{"compound": "CdLiSeH", "space_group": "R-3m", "system": "lattice fixed to that of LiZnSeH", "method": "HSE06", "calculated direct band gap [eV]": 3.324, "directionally averaged hole effective mass (harmonic mean) [m_e]": 0.577}
{"compound": "Pd₃PtGe₄", "space_group": "Pm", "system": "sheared by +1.12% between the [100] and [010] axes", "method": "PET-MAD-S 1.6 (machine-learned potential)", "ΔE vs. the undeformed cell [meV atom⁻¹]": 0.389, "shearing stress [GPa]": 0.704}
{"compound": "niobia (Nb₂O₅)", "space_group": "P-1", "system": "under 12 GPa pressure", "method": "r2SCAN+D3(BJ)", "electron effective mass m* [m_e]": 1.35, "expt.": "Nb2O5 (α): electron mass 4 m_e (oxygen-deficient, n-type, Seebeck effect)"}
{"compound": "FeRhPdMn", "space_group": "I-4m2", "method": "PET-OMat-S (machine-learned potential)", "remark": "doubtful: it relaxed to a cell whose proportions differ from the given one's by over 8%", "bulk elastic modulus [GPa]": 143}